{"compound": "PH₃ on unpassivated NiSi(010) in Pnma notation (short axis = b)", "system": "adsorbed without dissociation, 0.89/nm²", "method": "r²SCAN+rVV10", "remark": "the thin slab distorts; the surface is metastable, as it has a lower form; at best metastable, as a reacted form is lower in r2SCAN+rVV10", "shortest bond from adsorbate P to surface Ni [Å]": 2.18, "largest change in P-H bond length on adsorption [Å]": -0.007}